| compound | space group | case | functional | conduction band minimum below the vacuum level [eV] |
|---|---|---|---|---|
| B5SbAs4(11-20) surface | R3m | 6.9 Å thin film | vdW-DF-C09 | 4.75 |
| CuS2C2O6F6 | P-1 | sheet, 1 layer | HISS | 4.21 |